Computed values

[harmonic transition-state theory on rev-vdW-DF2] reaction Rh(hfac)(CO)2* → Rh(CO)2* + hfac* on Rh(211) precovered with 10.1 H per nm², 1.78 nm² cell, hfac: hexafluoroacetylacetonate (remark: this method missed its lab check on clean surfaces' barriers; the barrier may be far too high, as the path may not begin at the reactant's lowest pose; DFT didn't follow the whole path; may be too fast, as any rise to the separated fragments isn't counted): lg(k_fwd/s⁻¹) at 200 °C = 2.7, lg(k_fwd/s⁻¹) at 300 °C = 4.6, lg(k_fwd/s⁻¹) at 400 °C = 6.0, decadic logarithm of the reactive sticking coefficient at 300 °C in the absence of blocking by the layer = 0.0
[harmonic transition-state theory on optB88-vdW//rev-vdW-DF2] the reaction SiH4* → SiH3* + H* on Si-terminated tetragonal MoSi2(112) precovered with 16.9 F per nm², 1.24 nm² cell (remark: the same calculation in rev-vdW-DF2 missed its lab check on clean surfaces' barriers; the surface itself rearranges; the layer has a lower arrangement that the search missed; the layer rearranges into a higher form than its reference, and a lower one may exist; may include a further rebuilding of the surface): lg(k_fwd/s⁻¹) at 200 °C = -7.3, lg(k_fwd/s⁻¹) at 300 °C = -4.2, lg(k_fwd/s⁻¹) at 400 °C = -2.0